Formula & Symmetry & Functional & Result & lab value \\
\hline
indium arsenide & Immm & DFT (PBEsol) & D_calc 6.978 g/cm^3; average nearest-neighbor distance ⟨dNN⟩ 2.824 Å; unit cell dimension a 3.983 Å; b 4.015 Å; c-axis lattice parameter 5.648 Å; average of the 8 shortest interatomic distances from the As site 3.115 Å & InAs (F-43m): density 5.665 g/cm³ \\
NaBSe2 & Amm2 & DFT (PBE) & D_calc 3.061 g/cm^3; average nearest-neighbor distance ⟨dNN⟩ 2.196 Å; unit cell dimension a 3.420 Å; b 4.656 Å; c-axis lattice parameter 13.06 Å; first-shell ⟨d⟩ at the Se site 2.006 Å & - \\